PdNi2 [P-3m1], +1.5% biaxial strain in the (0001) plane by MEAM (force field) -> energy relative to the unstrained cell 5.789 meV/atom, mean in-plane stress, positive in tension 4.737 GPa
RuIn3 [P4_2/mnm], -2.4% uniaxial strain along [100], other dimensions held by r2SCAN meta-GGA -> energy relative to the unstrained cell 7.227 meV/atom, uniaxial stress, positive in tension -4.263 GPa
TaCo6Cu [P4/mmm], +1% uniaxial strain along [001] by EAM (force field) -> energy relative to the unstrained cell 0.397 meV/atom, uniaxial stress, positive in tension 1.078 GPa
2H-CuAlO2, +1.5% biaxial strain in the (10-10) plane by GGA-PBEsol -> energy relative to the unstrained cell 5.942 meV/atom, mean in-plane stress, positive in tension 6.777 GPa
WCr10 [C2/m], +1% biaxial strain in the (010) plane by PET-MAD-S 1.6 (machine-learned potential) -> energy relative to the unstrained cell 3.176 meV/atom, mean in-plane stress, positive in tension 4.249 GPa
RaAs2O6 [P-31m], +2.4% uniaxial strain along [1-100], other dimensions held by r2SCAN meta-GGA -> energy relative to the unstrained cell 5.647 meV/atom, uniaxial stress, positive in tension 5.756 GPa
wolframite-type MgWO4 [P2/c], +1.5% uniaxial strain along [100] by GGA-PBEsol -> energy relative to the unstrained cell 1.083 meV/atom, uniaxial stress, positive in tension 2.334 GPa
Pt6GaGe [I-42m], -0.8% biaxial strain in the (001) plane by PET-OMat-S (machine-learned potential) -> energy relative to the unstrained cell 1.176 meV/atom, mean in-plane stress, positive in tension -1.527 GPa